HSE06 hybrid DFT predicts that Ge2 Sc1 [Cmcm] (remark: doubtful: it includes the strain energy of another functional's geometry) has a ΔH_f of -0.59 eV/atom.

BLYP predicts that rhodium incorporated on the cobalt sublattice (RhCo) in Co3 Si1 [P6₃/mmc] (1 out of 18) has a DOS within ~0.4 eV of E_F of 1.260 states/eV per atom.

r2SCAN meta-GGA gives a (110)-oriented Ba2 Ga1 Sr1 surface [P4/mmm] (thickness t = 5.8 Å) a surface energy per unit area of 0.40 J/m².

DFT (PBEsol) predicts that a (100)-oriented Ge2 Ir2 U1 surface [P4/nmm] (thickness t = 4.1 Å) (remark: not the ground state) has an electron work function of 3.75 eV.

HSE06 hybrid DFT gives gallium incorporated on the tin sublattice (GaSn) (next to 5 S and 1 Te) in S6 Se1 Sn4 Te1 [Cm] (1 out of 8) (remark: doubtful: it includes the strain energy of another functional's geometry) a substitution energy of 0.62 eV.

MS2 predicts that Ca1 Cu1 O6 Sc1 Sr1 [F4̄3m] (remark: doubtful: it includes the strain energy of another functional's geometry) has an energy of mixing ΔE_mix (reference states: Sr₂ScCuO₆ and Ca₂ScCuO₆, both in space group Fm3̄m) of 3.009 meV per atom.

PET-OMAD-S (machine-learned potential) gives copper incorporated on the mercury sublattice (CuHg) (site 1 of 3) in Ag4 Hg3 Se9 Sn2 [P1] (1 out of 6) a substitution energy of 0.25 eV.

r2SCAN meta-GGA gives Mo1 N3 Zr2 [C2/m] a DOS within ~0.4 eV of E_F of 0.304 states/eV per atom.

EV93 predicts that O2 Sn1 [P6₃/mmc] has a computed energy gap of 2.11 eV. As measured, O2 Sn1 (P42/mnm) has a band gap of 3.5 eV (approximate).

DFT (PBEsol) gives inverse Heusler Mn₂CoSb a DOS within ~0.4 eV of E_F of 0.807 states/eV per atom, a DOS spin polarization near E_F of 72.87 % and a maximum local spin moment of 2.931 μB.

DFT-LDA gives a neutral copper vacancy (VCu) in a sheet of As1 Cu1 O2 (32-atom supercell) (remark: doubtful) an electron work function of 5.33 eV.

HSE06 hybrid DFT gives a neutral gallium-on-scandium antisite defect (GaSc) (17-fold site) in Cu6 Ga5 Sc3 [C2/m] (28-atom supercell) a DOS within ~0.4 eV of E_F of 0.347 states/eV per atom.

r2SCAN meta-GGA predicts that La4 Pt1 S2 Se1 [P2/m] has a cell length a of 7.402 Å, a b-axis length of 4.174 Å and a cell parameter along the c axis of 7.457 Å.

DFT (PBEsol) predicts that Hf substituting for Sc in MgScRhIn3 [Pmma] (1 in 4) has a substitution energy of 1.12 eV.

DFT (PBEsol) predicts that a (112̄0)-oriented Ge1 Sc2 Te1 surface [P6₃/mmc] (thickness t = 4.0 Å) has a conduction band minimum below the vacuum level of 4.39 eV.

r2SCAN meta-GGA gives nitrogen incorporated on the oxygen sublattice (NO) (next to 2 Cd, 1 Mg and 1 Zn) in Cd1 Mg1 O4 Zn2 [Pm] (N doping level: 25%) a computed maximum gap around the Fermi energy of 0.561 eV and a computed HOMO-LUMO gap of 0.000 eV.